| compound | case | functional | remark | segregation energy relative to a substitutional site in bulk Ir (negative = favorable segregation) [eV] |
|---|---|---|---|---|
| Ta at the Σ5 symmetric tilt grain boundary on the (210) plane with [001] tilt axis in fcc Ir | substituting for Ir 2.8 Å from the boundary plane, one solute atom per 0.83 nm² | r²SCAN | this method missed its lab check | -0.18 |